Calculated properties

According to r2SCAN meta-GGA, monoclinic MnNi₃Li₃O₈ (#12) has a volume of 8.9 Å³ per atom.

According to r2SCAN meta-GGA, orthorhombic MnUC₂ (#62) has a formation energy of -0.17 eV per atom.

At the r²SCANh level, orthorhombic Li₃NaO₂ (#72) shows a computed least direct gap of 5.53 eV, a density of 2.23 g/cm³ and an energy above competing phases of 75 meV/atom.

At the r2SCAN meta-GGA level, sinhalite (AlMgBO₄) shows a formation energy of -3.03 eV per atom.

According to DFT (PBE), Ti4Re (I4/m) has a bulk modulus of 134 GPa.

According to HSE06 hybrid DFT, orthorhombic Mn₄KAsSe₃ (#38) has a volume of 29.3 Å³ per atom.

At the DFT (PBE) level, cubic Sr₄LiB₃N₆ (#229) shows a formation energy of -1.08 eV per atom.

According to r2SCAN meta-GGA, cubic PdRhCs₂H₆ (#225) has a largest atomic moment of 0.55 μB, a magnetisation of 0.00 T, a size of the spin polarisation at Fermi level of 0.0 % and a lead of parallel spins over the best other order of -2 meV per magnetic atom.

At the r²SCAN+U level, monoclinic VAuF₇ (#8) shows a largest atomic moment of 0.33 μB, a magnetisation of 0.00 T and a lead of parallel spins over the best other order of -13.5 meV per magnetic atom.

According to PBEsol+U+V, rutile-type iron difluoride has a d share of the valence-band top by PBEsol+U+V of 89 %, a mean U by linear response of 6.66 eV and a mean V to the ligands by linear response of 1.05 eV.

According to r²SCAN+rVV10, Ba2AsO (I4/m) has a magnetic moment of 0.00 μB per atom.

According to an optimally tuned hybrid (PBE-based, with a spin-orbit correction), Rb2TiI6 (Fm-3m) has a computed excess of the least direct gap over the band gap, by the optimally tuned hybrid of 0.02 eV.